[r2SCAN] Pt2NiSi4 [No. 166], neutral V_Si defect (9-fold site), 28-atom simulation cell: DOS within ~0.4 eV of EF = 0.339 states/eV per atom
[HSEsol] Ti2PBi [No. 194], S_P defect, substitution level 1/8: DOS within ~0.4 eV of EF = 0.328 states/eV per atom
[PBEsol] NpCo2Si2 [No. 139], Al_Si defect, substitution level 1/10 (remark: not the ground state): DOS within ~0.4 eV of EF = 1.691 states/eV per atom, electron spin polarization in an energy window around EF = 62.33 %, net spin magnetization integrated over the cell = 18.7 μ_B, largest atomic spin magnetic moment = 3.172 μ_B
[vdW-DF-C09] ZrNb3C3 [No. 160], Hf_Zr defect, substitution level 1/4: DOS within ~0.4 eV of EF = 0.558 states/eV per atom
[r²SCAN+rVV10] Ti2WMoTe8 [No. 25]: DOS within ~0.4 eV of EF = 0.627 states/eV per atom
[LDA] VNi2Te3 [No. 11], neutral Te_Ni defect (8-fold site), 24-atom simulation cell: DOS within ~0.4 eV of EF = 0.684 states/eV per atom
[LDA] Au2CuAgGe8P8 [No. 3]: DOS within ~0.4 eV of EF = 0.328 states/eV per atom
[MS0] ThSi2-type yttrium disilicide [No. 141], Ag_Y defect, 10% Ag doping: DOS within ~0.4 eV of EF = 0.418 states/eV per atom